PBE predicts that the (11-20) surface of rhombohedral Bi [R-3m] (4.6 Å film) has a density of states within about 0.2 eV of the Fermi energy of 0.342 states/eV per atom.
HSE06@PBE predicts that the (11-20) surface plane of AlBN2 [No. 160] (5.7 Å thin film) has a theoretical min. direct gap of 4.101 eV.
HSE06@PBE gives the (0001) surface plane of tripotassium antimonide [No. 194] (21.4 Å thin film) an electron affinity of 1.74 eV. In the lab, K3Sb (hexagonal, P63/mmc) shows an electron affinity of 1.6 eV (n-type photocathode).
r2SCAN gives a neutral N vacancy in BN [Fmm2] (24-atom cell) a cell spin magnetic moment of 0.989 μB and a largest local spin magnetic moment μ_spin of 0.106 μB.
PBEsol predicts that a (110) film of CuZn (~8 Å thick, outermost Cu replaced by Ni) has a density of states within about 0.2 eV of the Fermi energy of 0.501 states/eV per atom.
HSE06@PBE gives the (11-20) surface plane of ordered Ga0.5Al0.5N [No. 156] (9.5 Å thin film) a theoretical E_g of 3.49 eV.
LAK predicts that the (110) surface plane of cubic double perovskite barium yttrium niobate (12.0 Å thin film) has an ionization energy of 5.46 eV.
PBEsol gives a sheet of CrNbSeS3 a mean nearest-neighbour (NN) spacing of 2.375 Å, a z_max − z_min of the atomic positions of 3.072 Å, a lattice parameter a of 3.329 Å, a b of 5.627 Å, a mean bond length at the Se site for 3-fold coordination of 2.521 Å and a mean bond length at the S site for 3-fold coordination of 2.396 Å.
PBEsol predicts that the (010) surface of Pb5Se2Te3 [C2/m] (12.6 Å film) has an ionization energy of 4.51 eV.
r2SCAN gives ZrRuV [No. 189] a cell volume per atom of 16.7 Å^3/atom.
PBEsol predicts that the (0001) surface plane of trivanadium tetrasulfide [No. 176] (4.8 Å thin film) has a specific surface energy of 1.13 J m-2.
LAK gives a neutral S-on-Se antisite (S_{Se}) in ZrSSe [No. 156] (27-atom simulation cell, with respect to the elemental phases) (remark: doubtful: it includes the strain energy of another functional's geometry) a defect formation enthalpy ΔH_f of -0.57 eV.